Computed values

β-Si$_{3}$N$_{4}$ (space group P6$_{3}$/m, hexagonal), O$_\text{N}$–V$_\text{N}$ complex, charge -1, spin 1/2, on the N site with 3 Si at a mean 1.73 Å and the N site with 3 Si at a mean 1.74 Å, about Cs symmetry, nucleus: Si with 4 N at 1.72 to 1.75 Å, 3.14 Å from the atom with the most spin, mean of 2 alike / DD-PBE0 on HSE06 geometries (remark: the isotropic part lacks core polarization) / Si-29 contact hyperfine constant: -12.7 MHz / A$_{dip}$(²⁹Si) (A∥ = A$_{iso}$ + 2A_dip): -0.96 MHz
gaseous OsO / ωB97M-V//PBE0-D3(BJ) (remark: spin-orbit coupling is treated only roughly; a ground state's spin is unsure) / energy of the broken-symmetry singlet relative to the quintet: 9.4 kJ/mol / E$_{T}$ − E$_{Q}$: 10.1 kJ mol⁻¹
m-HfO$_{2}$, C$_\text{i}$ center, overall spin moment 1 μB when the defect charge is -1, 0 μB when it is -2, metastable arrangement when it is -1 / r2SCAN meta-GGA (remark: one charge is never the lowest (negative U)) / mass-weighted structural difference ΔQ = (Σ m$_{i}$ ΔR_i²)^½ between charge states -1 and -2: 2.79 amu^½ Å / maximum ionic displacement between the -1 and -2 charge states: 0.27 angstrom
single Nb atom on free-standing pristine h-BN monolayer / RPBE on r2SCAN+rVV10 geometries (remark: the same calculation in r2SCAN+rVV10 missed its lab check) / E$_{ads}$ at the most favorable site, referenced to the isolated atom, positive for binding: 0.47 eV / energy of the transition state for crossing the sheet, with the free atom as zero: 3.81 eV
B19 MoRh (space group Pmma, orthorhombic), (101) surface orientation, in-plane transport direction orthogonal to [010], no grain boundaries, purely diffuse surface scattering / PBEsol + a Boltzmann size-effect model (remark: not checked against measurements; its bulk resistivity comes from a calculation that missed its lab check; the lattice has imaginary phonons at 295 K in one or more functionals) / resistivity of a 5 nm wide square wire at 295 K: 26.0 μΩ-cm / resistivity of a 10 nm wide square wire at 295 K: 18.4 μΩ-cm / resistivity of a 20 nm wide square wire at 295 K: 14.7 μΩ-cm
amorphous phase of In-Ga-Zn-O with 1:1:2 cation stoichiometry, O atom (bonded to 2 In and 2 Zn; 3.60 Å from the defect) at interstitial H (charge -1; as a hydroxyl; nearest metals Zn at 2.3 Å, Zn at 2.4 Å, In at 2.5 Å, Ga at 2.6 Å and Ga at 2.8 Å) / LAK on r2SCAN geometries (remark: such values missed their lab check; a learned potential made the glass; it may ionize in a larger cell; metals trap two of the electrons, and in HSE06 such forms are almost never as stable as charge +1) / ¹⁷O QCC (C_Q): -1.98 MHz
pair of neutral Al and Cd atoms in vacuum, lowest-lying state found, unrestricted orbitals / scalar-relativistic r2SCAN / 2M_S at R = 1.8 Å: 1 / 2M_S at R = 2 Å: 1 / 2M_S at R = 2.2 Å: 1 / 2M_S at R = 2.4 Å: 1 / 2M_S at R = 2.6 Å: 1
a-InGaZnO$_{4}$ at a low density of 5.24 g/cm³, Ga atom (bonded to 4 O; 3.48 Å from the defect) at interstitial H (charge -1; as H on metal; nearest metals In at 1.7 Å, Ga at 3.1 Å, Ga at 3.5 Å, Zn at 3.7 Å and Ga at 3.7 Å) / r2SCAN meta-GGA (remark: not checked against measurements; a learned potential made the glass; usually not the lowest form at this charge; without the cell's charged background, about 0.2 eV higher per unit of positive charge; with the core hole its sign may differ) / ΔE$_{B}$(Ga 1s, initial state) with respect to the pristine-film Ga average: 0.02 eV / initial-state gallium 1s core-electron binding energy minus that of the same atom without the defect: 0.19 eV